{"compound": "LiPb2Se6", "space_group": "I4/mcm", "method": "r2SCAN+rVV10", "cell volume per atom [Å³/atom]": 25}
{"compound": "V3AsN", "space_group": "Cmcm", "method": "DFT (PBEsol)", "cell volume per atom [Å³/atom]": 12}
{"compound": "Na3TaBr2F6", "space_group": "P-1", "method": "r2SCAN+rVV10", "cell volume per atom [Å³/atom]": 20}
{"compound": "CeCuAs2", "space_group": "P4/nmm", "method": "r2SCAN meta-GGA", "cell volume per atom [Å³/atom]": 20}
{"compound": "CaSmSi2", "space_group": "Pmmn", "method": "r2SCAN meta-GGA", "cell volume per atom [Å³/atom]": 23}
{"compound": "Pa3Sb4", "space_group": "I-43d", "method": "DFT (PBE)", "cell volume per atom [Å³/atom]": 28}
{"compound": "LaRhGa", "space_group": "Pnma", "method": "r2SCAN meta-GGA", "cell volume per atom [Å³/atom]": 21}
{"compound": "Sr(HSeO3)2", "space_group": "P-1", "method": "r2SCAN+rVV10", "cell volume per atom [Å³/atom]": 13}
{"compound": "KTl3UO5", "space_group": "P21/m", "method": "r2SCAN meta-GGA", "cell volume per atom [Å³/atom]": 20}
{"compound": "VNiPd6", "space_group": "Pm", "method": "r2SCAN meta-GGA", "cell volume per atom [Å³/atom]": 14}
{"compound": "LiInGeO4", "space_group": "Pnma", "method": "r2SCAN+rVV10", "cell volume per atom [Å³/atom]": 12}
{"compound": "URuAl", "space_group": "P-62m", "method": "r2SCAN meta-GGA", "cell volume per atom [Å³/atom]": 18}
{"compound": "Ir5Ga4Bi", "space_group": "P4/mmm", "system": "non-spin-polarized", "method": "r2SCAN meta-GGA", "cell volume per atom [Å³/atom]": 15}
{"compound": "SrSnAs2O6", "space_group": "R-3", "method": "r2SCAN meta-GGA", "cell volume per atom [Å³/atom]": 14}
{"compound": "SrSnS2", "space_group": "P21/c", "method": "r2SCAN+rVV10", "cell volume per atom [Å³/atom]": 26}
{"compound": "Nb5CuSn3", "space_group": "P63/mcm", "method": "r2SCAN meta-GGA", "cell volume per atom [Å³/atom]": 18}